| Crystal | System | Method | ⁶⁹Ga quadrupole coupling constant [MHz] | net unpaired spin inside the atomic Voronoi polyhedron [electrons] |
|---|---|---|---|---|
| Ga1 N1 | Ag_Ga, charge 0, spin 1, about Cs symmetry, nucleus: Ga with 4 N at 1.94 to 1.95 Å, 1.94 Å from the atom with the most spin, mean of 2 alike, the higher in axial coupling's size of 2 such | PBEsol on HSE06 geometries | 6.75 | 0.004 |